Computed values

| formula | space group | case | method | remark | result |
|---|---|---|---|---|---|
| Ti + La system (two neutral atoms in free space) | - | pair potential normalized to the Coulomb repulsion of the bare nuclei, lowest electronic state obtained | scalar-relativistic r2SCAN | not checked against measurements; r2SCAN's free Ti atom has a configuration that isn't the lowest in CCSD(T); r2SCAN's free La atom has a configuration that isn't the lowest in CCSD(T) | screening function at r = 1.6 Å 0.000890; screening function at r = 1.8 Å 0.000217; screening function at r = 2 Å -8.52e-05; screening function at r = 2.2 Å -0.000207 |
| Si(CH3)(CHCH2) on the Al-terminated (001) surface of θ-phase CuAl2 | - | - | optB88-vdW//rev-vdW-DF2 | the same calculation in rev-vdW-DF2 missed its lab check | formation energy w.r.t. CH4(g) + SiH4(g) + H2(g) 1.32 eV |
| abstraction SiHCl3(g) + SiH3(g) → SiHCl2(g) + SiH3Cl(g) | - | - | ωB97X-D3(BJ) | - | entropy change of the reaction at 298 K and 1 bar 16.3 J/(mol K); change in zero-point energy on reaction 5.2 kJ mol⁻¹ |
| a-In-Ga-Zn-O (In:Ga:Zn = 4:2:3) containing an O_i defect | - | peroxide-type site, coordination in charge state 0: O_a (Ga 1.92 Å, Zn 2.08 Å), O_b (Zn 1.94 Å, Zn 1.99 Å), Fermi level: CBM, reference: ½O2 | HSE06 (relaxed in HSE06) | a learned potential made the glass; not checked against measurements, and a related check on crystals missed; one site in one model | formation energy in charge state 0 1.07 eV; formation energy in charge state -1 0.64 eV; formation energy in charge state -2 -0.62 eV |
| indium phosphide (InP) | - | tantalum interstitial defect | DD-RSH-CAM | a lower state may be missing; a charge may not be stable; this method missed its lab check on levels | zero-phonon transition energy for electron capture by the q = +3 defect 0.79 eV |
| BCl3 adsorbed on Mo(111) | - | - | rev-vdW-DF2 | this method missed its lab check on binding energies | harmonic ΔG_ads at 200 °C, 10 Pa -1.38 eV; harmonic ΔG_ads at 300 °C, 10 Pa -1.14 eV; harmonic ΔG_ads at 400 °C, 10 Pa -0.90 eV |
| monoclinic HfO2 | P21/c | complex of a fluorine dopant on an oxygen site and a hydrogen interstitial defect, at the O site with 3 Hf neighbors (average distance 2.08 Å), spin moment 1 μB in the -1 charge state and 0 μB in the -2 charge state, with the -2 charge state in a metastable structure | r²SCAN | one charge is never the lowest (negative U); one charge would lose its carrier to a band; this method missed its lab check | (2-/-) charge transition level above the VBM 4.87 eV; (2-/-) charge transition level below the CBM -0.28 eV |
| intermetallic Al3Sc | Pm-3m | freestanding 0.61-nm-thick (100)-oriented thin film, 3 atomic layers, Al-terminated on both sides, ordered Cl adlayer of 6 atoms/nm² on the top surface, T = 300 K, transport along [011] | PBEsol on rescaled r2SCAN geometries | not checked against measurements | conductance per unit width in the ballistic limit 4.64 G₀/nm; G_ballistic/A 0.589 ×10¹⁵ S/m²; ballistic conductance per unit area relative to bulk 1.02; conductivity relative to bulk at the same constant relaxation time 0.876; fraction of the adsorbate-free film's ballistic conductance along the same lattice direction 0.833 |
| tetragonal BaTiO3 | P4mm | Ge on Ba's site | DD-RSH-CAM | the perfect host is probably unstable at 0 K; a charge may not be stable | (+/2+) charge transition level above the VBM 2.42 eV; (+/2+) charge transition level below the CBM 1.93 eV; (0/+) charge transition level above the VBM 2.49 eV; (0/+) charge transition level below the CBM 1.86 eV |
| interstitial carbon near the interfaces of SiO2 on the polar basal faces of 4H-SiC | - | interface 1 of 4H-SiC(0001) (Si face) with SiO2, 6.8 Å into the 4H-SiC, 1 C + 2 Si neighbours bonded for q = +2, 1 C + 3 Si for q = -2 | HISS | one site in one model; the same calculation in HSE06 missed its lab check | Fermi level above the 4H-SiC VBM at which charge states +1 and 0 have equal formation energy 1.88 eV; Fermi level above the 4H-SiC VBM at which charge states 0 and -1 have equal formation energy 2.77 eV; Fermi level above the 4H-SiC VBM at which charge states -1 and -2 have equal formation energy 3.25 eV |
| aqueous cleavage of the Si-Si bond of SiH3-SiH3 (a cluster model of silicon) by water (helped by F⁻) | - | 3 additional explicit water molecules, 1 M etchant, direct pathway without adduct formation | PBE0-D3(BJ)/SMD//B3LYP-D4 | this method missed its lab check; the change with temperature is unreliable; rough, as its top isn't a saddle | base-10 logarithm of the per-bond Eyring rate in s⁻¹ at 80 °C and an etchant concentration of 1 mol L⁻¹ -4.5 |
| Cu | Fm-3m | free-standing 3.1 nm thick (111) film, 15 atomic layers, 300 K, current along [1-21] | PBEsol on rescaled r2SCAN geometries | not checked against measurements | ballistic electrical conductance per unit width with a rigid -0.2 eV shift of the Fermi level 42.9 G₀/nm; ballistic electrical conductance per unit width with a rigid -0.1 eV shift of the Fermi level 43.2 G₀/nm; ballistic electrical conductance per unit width with a rigid +0.1 eV shift of the Fermi level 43.8 G₀/nm; ballistic electrical conductance per unit width with a rigid +0.2 eV shift of the Fermi level 43.8 G₀/nm |
| AlH(CH2CHCH2)/RhAl(110) with mixed Al/Rh termination | - | - | RPBE//rev-vdW-DF2 | the same calculation in rev-vdW-DF2 missed its lab check | reaction energy of formation from solid aluminum, gaseous CH4 and gaseous H2 2.16 eV |
| amorphous Ga-Zn-O with Ga:Zn = 1:1 | - | O atom (bonded to 2 Ga and 2 Zn; 3.61 Å from the defect) at an O vacancy (charge +2; the missing O was bonded to 2 Ga and 2 Zn; nearest metals Ga at 2.5 Å, Zn at 2.6 Å, Zn at 3.0 Å, Ga at 3.1 Å and Zn at 3.1 Å) | LAK on r2SCAN geometries | such values missed their lab check; a learned potential made the glass | ¹⁷O NMR quadrupolar coupling parameter C_Q -3.07 MHz |
| polar Pca2₁ phase of Hf0.5Zr0.5O2 with 6.25 cat.% Ga and compensating vacancies on 1.56% of O sites | - | (001) thin film under -2% biaxial strain, one quasirandom Hf15Zr15Ga2O63 supercell | LDA | not checked against measurements | calculated bandgap energy (counting any defect levels) 3.7 eV |
| gas-phase reaction GeMe2(NMe2)2 → GeMe2(NMe2) + NMe2 | - | - | a collision-limit estimate on ωB97M(2)//PBE0-D3(BJ) | not checked against measurements | log10 of an upper bound on the high-pressure rate constant in s⁻¹ at 200 °C -14.6; log10 of an upper bound on the high-pressure rate constant in s⁻¹ at 300 °C -8.5; log10 of an upper bound on the high-pressure rate constant in s⁻¹ at 400 °C -4.3 |
| diamond cubic Si | Fd-3m | Mg on Si's site, in its lowest form at each charge | DD-r2SCAN | - | V_rel (q = 0) 11.6 Å3; slope of the defect formation energy versus biaxial strain in the (001) plane (tensile positive) for charge state 0 -91 meV/%; strain derivative of the defect formation energy for uniaxial stress along [110] (tensile strain positive), charge state 0, minimum over defect orientations -54 meV/%; strain derivative of the defect formation energy for uniaxial stress along [110] (tensile strain positive), charge state 0, maximum over defect orientations -31 meV/% |
| a-In-Ga-Zn-O (In:Ga:Zn = 2:1:2) containing an Cl_i defect | - | at a site where it rests at charge -1 as a chloride ion, with Cl bonded to Zn at 2.45 Å, In at 2.58 Å, Zn at 2.63 Å, In at 2.76 Å, Fermi level at the conduction band minimum, against ½Cl2 | HISS | a learned potential made the glass; not checked against measurements; one site in one model | formation energy in charge state -1 -0.90 eV |
| a-InGaZnO4 model prepared by cooling at 270 K/ps | - | O atom (bonded to 1 In, 1 Ga and 2 Zn; 2.80 Å from the defect) at an O vacancy (charge 0; the missing O was bonded to 2 Ga and 1 Zn; nearest metals Zn at 1.6 Å, Ga at 1.8 Å, Ga at 1.8 Å, Zn at 3.2 Å and In at 3.4 Å) | r²SCAN | such values missed their lab check; a learned potential made the glass | ¹⁷O NMR quadrupolar coupling parameter C_Q 2.51 MHz; asymmetry parameter of the nuclear quadrupole interaction 0.43 |
| zinc- and niobium-codoped wurtzite GaN, with 4.17% and 2.08% of cation sites occupied, respectively | - | 0 GPa, one Ga45Zn2NbN48 quasirandom supercell, spatially uniform +P to −P switching through P6_3/mmc | r2SCAN+rVV10 | this method missed its lab check; real films switch at far lower fields | forward intrinsic coercive field (maximum-slope estimate from the switching path) 36.7 MV/cm; homogeneous-switching coercive field from the path's steepest slope, backward 36.6 MV/cm |
| As2Se3 | C2/m | gallium dopant on an arsenic site, 4i lattice site, nearest-neighbour shell of 6 Se atoms, mean separation 2.68 Å | r2SCAN+rVV10 | - | Bader charge of the Ga atom in charge state 0 1.14 e; Bader charge of the Ga atom in charge state -2 1.05 e |
| a-SiO2 (4.1 OH/nm²) | - | band of the bend of OH bonded to Si (mixed with the motion of the slab's own bonds; Si-O stretch of OH bonded to Si; the 3rd highest in wavenumber of 4 such; one mode per cell) at the reacting site before the step O-H* + SiMe3(NMe2) → O-SiMe2(NMe2)* + CH4, A_cell = 1.5 nm² | GGA-PBEsol | such values missed their lab check in r2SCAN+rVV10; one small patch, and a learned potential made the glass; less sure, as it couples to atoms that were held | vibrational frequency in the harmonic approximation 853 cm-1 |
| the reaction Ta(NH3)I4* → Ta(NH2)(HI)I3* on N-terminated ε-TaN(10-11) | - | - | rev-vdW-DF2 | this method missed its lab check; only an estimate, as no saddle converged | activation energy from the adsorbed reactant 1.98 eV |
| Mn + Br system (two neutral atoms in free space) | - | lowest state found, impact parameter b = 0, vs. Ecm | scalar-relativistic LDA | not checked against measurements | distance of closest approach at 1000 eV 0.559 Å; distance of closest approach at 3000 eV 0.3894 Å |